First-principles data

compound & symmetry & system & functional & remark & result \\
\hline
orthorhombic Cd$_2$HgF$_6$(101) slab & Immm, No. 71 & - & r2SCAN+rVV10 & - & ionization energy 8.27 eV \\
NaNi2O4 & P21/m & - & r2SCAN+U & - & density 4.43 g/cm³; energy above competing phases 10 meV/atom \\
Sr3Nb6Cl2F18 & P-3m1 & - & r2SCAN meta-GGA & - & bulk modulus 37 GPa \\
trigonal IrNi$_{16}$LiO$_{18}$ & P$\bar{3}$1m, No. 162 & - & r2SCAN+U & - & energy of formation -1.20 eV/atom \\
monoclinic TlGa$_3$B$_4$O$_{12}$ & P2/c, No. 13 & - & r2SCAN+rVV10 & - & mean electron mass 0.66 m_e \\
cubic RuCoSc$_2$ & Fm$\bar{3}$m, No. 225 & - & r2SCAN meta-GGA & - & shear modulus 60 GPa; Young's modulus 154 GPa \\
monoclinic TaNaCs$_2$Te$_4$ & C2/c, No. 15 & - & r2SCAN+rVV10 & - & energy of formation -0.94 eV/atom \\
Cd2TeS & P-4m2 & elements: metals & HSE06 hybrid DFT & - & energy of the cheapest swap of two unlike atoms 3.44 eV \\
SrLaZnTaO6 & Pc & (010) surface & r2SCAN meta-GGA & - & ionization energy 6.46 eV \\
cubic IrPrTe & F$\bar{4}$3m, No. 216 & - & HSE06 hybrid DFT & 4f levels left out & calculated band gap 0.32 eV \\
monoclinic AlZn$_4$Cd$_{11}$PTe$_{15}$ & Cm, No. 8 & - & HSEsol & - & volume 31.5 Å³/atom \\
monoclinic RbSb & P2$_1$/c, No. 14 & - & the study of doping limits (r2SCAN+rVV10, against HSE06's band edges) & - & p-type doping limit above the valence-band top -0.56 eV \\
Gd2MoO6 & C2/c & (42-1) surface & r2SCAN meta-GGA & - & adsorption energy of H on an anion -0.76 eV \\
cubic ZnIr$_2$Co & Fm$\bar{3}$m, No. 225 & - & r2SCAN meta-GGA & - & energy of formation -0.01 eV/atom \\
hexagonal Cu$_2$GeO$_3$ & P6$_3$/mmc, No. 194 & - & HSE06 hybrid DFT & - & net moment 0.00 μB/atom \\
orthorhombic AgNiLu & Cmcm, No. 63 & - & r2SCAN meta-GGA & - & density 10.52 g/cm³; energy above competing phases 24 meV/atom; cohesive energy 4.31 eV/atom; states at Fermi level 0.62 per eV per atom \\